1. trigonal Pt2TeSe4 (P31m, No. 157): r2SCAN+rVV10 net spin moment 0.00 μ_B/atom
2. CuCoO2 delafossite: r²SCAN net spin moment 0.00 μ_B/atom